Calculated properties

Task: estimate the rev-vdW-DF2 result for a bilayer of α-In2Se3-type Ga2S3 (fourfold side up) on α-In2Se3-type Ga2S3 (fourfold side down) sliding from AbBcA BcAaB to AbBcA CaBbC stacking (sites lettered from the bottom, anions in capitals) (remark: not checked against measurements).
Answer: peak interlayer shear stress (out of AbBcA BcAaB stacking) 390 MPa

Task: estimate the LDA result for a bilayer of GaSe-type GaInS2 (S-In-Ga-S from the bottom) on HfSe2 sliding from AbC AccA to AbC BaaB stacking (stacking written from the bottom layer up, anion sites capitalized, lattice mismatch fully accommodated by strain) (remark: not checked against measurements).
Answer: peak interlayer shear stress out of AbC AccA stacking 420 MPa

Task: estimate the optB86b-vdW result for R-type 2L-WS2 in a sliding-induced stacking transition from AbA BcB to AbA CaC (+4% in-plane biaxial strain, sites labeled bottom to top, uppercase for anions and lowercase for cations) (remark: not checked against measurements).
Answer: max. interlayer shear stress 480 MPa

Task: estimate the r²SCAN+rVV10 result for a parallel bilayer of GaS sliding from AbbA BccB to AbbA CaaC stacking (at -4% biaxial strain, sites lettered from the bottom, anions in capitals) (remark: not checked against measurements; the shear stress is rough).
Answer: max. interlayer shear stress 263 MPa

Q: What does LDA give for an antiparallel bilayer of MgCl2 on GaS sliding from AbbA BaC to AbbA CbA stacking (stacking written from the bottom layer up, anion sites capitalized, lattice mismatch fully accommodated by strain) (remark: not checked against measurements)?
A: The peak interlayer shear stress (out of AbbA BaC stacking) is 229 MPa.